Computed values

crystal  space group  system  functional  remark  result
ordered AlP₀.₆Sb₀.₄  No. 119  -  SCAN  -  heat of formation -0.5 eV per atom
ZrMo2O8  C2/c  +2% uniaxial strain along [100], other dimensions held  PBEsol  -  strain energy 2.966 meV/atom; uniaxial stress σ (positive in tension) 3.610 GPa
Ti₃Nb₂Zn  No. 65  same cell size and shape as Ti₃Mo₂Zn  HSE06  -  D(E) averaged from about 0.2 eV below to about 0.2 eV above E_F 0.971 states/eV per atom
LaPdZnGe₂  No. 119  -  SevenNet-l3i5 (machine-learned potential)  -  volume 20 Å^3/atom
Ba2SrLa4O9  R3  -  BEEF-vdW  -  energy relative to the composition-weighted average of Ba₃La₄O₉ and Sr₃La₄O₉ in their R3 forms -2.042 meV/atom
AuBiS₂  No. 166  (0001) plane strained biaxially by +1.5%  LDA  -  strain energy 1.539 meV/atom; average in-plane stress (tensile positive) 0.648 GPa
TaTiC₂  No. 187  -  SCAN  -  D(E) averaged from about 0.4 eV below to about 0.4 eV above E_F 0.304 states/eV per atom
Sc2SiTe  R-3m  +2% biaxial strain in the (10-10) plane  r2SCAN  -  strain along the (101̄0) plane normal -1.453 %
Ti₂WAl₃  No. 10  -  HISS  -  D(E) averaged from about 0.4 eV below to about 0.4 eV above E_F 0.445 states/eV per atom
NiMoO₃  No. 148  (0001) plane strained biaxially by +1%  PBEsol  -  total magnetic moment per atom 0.2 μB/atom
KRbSrZn₂Se₄  No. 8  -  PBEsol  without LO-TO splitting  highest phonon wavenumber at q = 0 (without LO–TO splitting) 234 cm^-1
ordered SrSe₀.₂₅Te₀.₅S₀.₂₅  No. 65  -  r2SCAN+rVV10  -  volume 33 Å^3/atom
CrMo2Ir6Zn3  Cmmm  -  HSE06  -  heat of formation -0.2 eV per atom
K₂AuBr₃Cl  No. 38  -  r2SCAN  -  D(E) averaged from about 0.4 eV below to about 0.4 eV above E_F 0.313 states/eV per atom; highest zone-center phonon frequency of the computed cell 234.7 cm^-1
FrCsBr₂Cl₂  No. 2  -  HSE06  -  theoretical E_g 3.8 eV
SrMgS₂O₈  No. 148  (0001) plane strained biaxially by +1.5%  PBEsol  -  strain energy 2.032 meV/atom; average in-plane stress (tensile positive) 1.814 GPa